Computed values

formula, symmetry, theory, remark, energy of formation [eV per atom]
La3FeAl2O9, P4/mmm, GGA-PBEsol, -, -3.12
AlB2N3, R32, r2SCAN+D3(BJ), -, -0.90
Zr2N, P42/mnm, GGA-PBE, -, -1.27
ordered Na0.25Li0.75H, Pmmm, GGA-PBE, -, -0.32
ScGeSe2I, I-4m2, RPBE+SOC, -, -0.73
SnHfMg2O6, P4/mmm, GGA-PBEsol, -, -2.16
YB6, Pm-3m, MACE-MPA-0 (machine-learned potential), -, -0.42
Cu3Co, Pm-3m, GGA-PBEsol, -, 0.19
HgAuLu6, Pm-3, GGA-PBE, -, -0.17
TaZrCaKO6, F-43m, r2SCAN meta-GGA, doubtful: it includes the strain energy of another functional's geometry, -3.20
ordered IrGe0.5Si0.5, Pmn2_1, SCAN, doubtful: it includes the strain energy of another functional's geometry, -0.55
Ni3PtGeSi3, Pm, PET-OMat-S (machine-learned potential), -, -0.45
MgZnNI, R3m, GGA-PBEsol, doubtful: it includes the strain energy of another functional's geometry, -0.37
K2Cd3Ga3, R3m, r2SCAN meta-GGA, doubtful: it includes the strain energy of another functional's geometry, 0.13
ordered Hf0.2Zr0.8S2, I4/m, GGA-PBE, -, -1.34
La2TiNiO6, Fm-3m, r2SCAN meta-GGA, -, -3.19
Ba2PSbO6, Fm-3m, MACE-MPA-0 (machine-learned potential), -, -2.18
GeSnO3, Amm2, optB88-vdW, -, -1.47
CuBa2TeSe6, I4/m, r2SCAN meta-GGA, -, -0.96
GaIn2N3, P3m1, GGA-PBEsol, -, -0.12
GaIn3Sb3As, Amm2, GGA-PBEsol, -, -0.07
SnAg2Au, Fm-3m, GGA-PBE, -, 0.00
Ba2SnPbO6, P4/mmm, r2SCAN meta-GGA, -, -2.21
Bi2Ag3SbS6, P-3m1, PET-OMat-S (machine-learned potential), -, -0.20